Simulation summary

Task: estimate the B3LYP result for ordered In0.5Al0.5P0.5Sb0.25As0.25 (space group Pm).
Answer: calculated E_g 1.44 eV

Task: estimate the DFT (PBEsol) result for the In_Sn defect in SnGe4Si (space group P3m1) (1 in 4).
Answer: near-Fermi-level density of states (DOS, window half-width ≈ 0.4 eV) 0.108 states/eV per atom

Q: What does r2SCAN+D3(BJ)-ATM give for a (110) slab of antifluorite potassium oxide (space group Fm-3m) (4.5 Å film)?
A: The electron affinity is 1.06 eV.

Task: estimate the DFT (PBEsol) result for a (001) slab of NaKTe (space group Pnma) (9.2 Å film).
Answer: calculated E_g 1.85 eV